DFT results

We ran r²SCAN on RbTe2Se6 in R-3m (at 3 GPa) and found that its dilatation ΔV/V is -9.646 %.

When In2GaAlS6 in R3 (at 4 GPa) is calculated with GGA-PBE, the dilatation ΔV/V is -4.684 %.

When layered perovskite La2Ag2Ti3O10 (at 2.5 GPa) is calculated with LDA, the dilatation ΔV/V is -1.584 %.

When InAlN2 in P3m1 (at 6 GPa) is calculated with GGA-PBE, the dilatation ΔV/V is -3.590 %.

When Ge5C7 in P3m1 (at 4 GPa) is calculated with rVV10, the dilatation ΔV/V is -3.463 %.

When HfTiSnSiO8 in I-4m2 (at 4 GPa) is calculated with GGA-PBEsol, the dilatation ΔV/V is -1.796 %.

When CdSnO2 in P4mm (at 2 GPa) is calculated with PBE+D3(BJ), the dilatation ΔV/V is -5.548 %.

When Nb4VSe8 in P63/mmc (at 4 GPa) is calculated with r²SCAN, the dilatation ΔV/V is -4.756 %.

We ran GGA-PBEsol on Zn8S7Se in P3m1 (at 5 GPa) and found that its dilatation ΔV/V is -5.570 %.

We ran GGA-PBEsol on AuAg3In2 in P-6m2 (at 4 GPa) and found that its dilatation ΔV/V is -3.477 %.

We ran PBE+D3(BJ) on VW2MoS8 in P3m1 (at 1.5 GPa) and found that its dilatation ΔV/V is -2.635 %.

We ran GGA-PBEsol on ScIn2AlO6 in R3 (at 10 GPa) and found that its dilatation ΔV/V is -4.833 %.

When Cd3Hg2Te5 in R3m (at 0.5 GPa) is calculated with GGA-PBE, the dilatation ΔV/V is -1.382 %.

We ran GGA-PBEsol on Sr2BiNbO6 in I4/m (at 2.5 GPa) and found that its dilatation ΔV/V is -1.834 %.

We ran r²SCAN on Ag2CuSn in P-6m2 (at 8 GPa) and found that its dilatation ΔV/V is -7.282 %.

When ScAg4 in I4/m (at 8 GPa) is calculated with GGA-PBEsol, the dilatation ΔV/V is -5.897 %.

We ran PBE+D3(BJ) on V2SSe2 in P-3m1 (at 4 GPa) and found that its dilatation ΔV/V is -23.41 %.

When Sb2S2Te in I4/mmm (at 3 GPa) is calculated with r²SCAN, the dilatation ΔV/V is -5.139 %.

When SiC in P3m1 (at 0.5 GPa) is calculated with rev-vdW-DF2, the dilatation ΔV/V is -0.564 %.

When SnGeTi2O8 in P3 (at 6 GPa) is calculated with r²SCAN, the dilatation ΔV/V is -20.65 %.

When 3R-TaS2 (at 1 GPa) is calculated with r2SCAN+D3(BJ), the dilatation ΔV/V is -2.155 %.

When Cd2OTe in P3m1 (at 1 GPa) is calculated with GGA-PBE, the dilatation ΔV/V is -2.109 %.

We ran GGA-PBEsol on TiVSi in R3m (at 12 GPa) and found that its dilatation ΔV/V is -7.263 %.

We ran GGA-PBE on α-Ga2O3 in R-3c (at 3 GPa) and found that its dilatation ΔV/V is -1.450 %.